First-principles data

At the rVV10 level, NbZr₂Te₆ in C2/m, No. 12 shows a density of states within about 0.2 eV of the Fermi level of 0.559 states/eV per atom, a shear modulus (Hill average) of 13.13 GPa, a Young's modulus (Hill average) of 34.31 GPa and a Poisson's ratio (Hill average) of 0.306.
At the HSE06 level, Pt₇SbS₈ in P1, No. 1 (pair in the far arrangement) (remark: doubtful: it includes the strain energy of another functional's geometry) shows an interaction energy of the pair (negative for attraction) of 0.306 eV.
According to r2SCAN, the point defect Ta(Ti) in MoTi₂Sb in P4/mmm, No. 123 (1 in every 16 substituted) has a lattice constant a of 3.448 Å, a lattice constant c of 5.827 Å, a mean distance from the doped site to its 14 nearest neighbours of 3.031 Å and a change in volume per atom of 0.337 %.
At the AM05 level, the point defect K(Ba) (site 1 of 2) in Hf₂YBa₃O₉ in P3̄m1, No. 164 (16.7% K substitution) shows a density of states within about 0.4 eV of the Fermi level of 0.740 states/eV per atom.
At the LDA level, the (110) Ni₂Nb surface in Cmcm, No. 63 (7.7 Å thin film) shows a work function of 3.64 eV.
At the HSE06 level, the (112̄0) K₅RbAs₂ surface in P3m1, No. 156 (5.8 Å thin film) shows a calculated smallest direct gap of 0.377 eV.
At the HSE06 level, Cd₈ZnBeS₄Te₆ in Pm, No. 6 shows a calculated band gap of 0.98 eV.
At the N12 level, the neutral point defect V(Cu) in CuNa₂CsO₂ in I4/mmm, No. 139 (30-atom supercell, elemental reference states) (remark: doubtful: it includes the strain energy of another functional's geometry) shows a defect formation energy of 1.32 eV.
According to HSE06, the neutral point defect V(Ba) in Bi₂SnBa₂ in P4/mbm, No. 127 (30-atom supercell, elemental reference states) (remark: doubtful: it includes the strain energy of another functional's geometry) has a defect formation energy of 2.70 eV.
At the r²SCANh level, In3Ga3PSb5 in Cm (remark: doubtful: differences from other cells or methods may come from unequal k-meshes, smearings or other settings) shows a calculated widest gap near the Fermi level of 0.696 eV and a calculated gap between filled and empty levels of 0.696 eV.
At the PBEsol level, Al₂GaRu₃ in Cmmm, No. 65 shows a bulk modulus of 224 GPa.
According to PBEsol, Ru₂TiSi in Fm3̄m, No. 225 has an energy of formation of -0.92 eV per atom.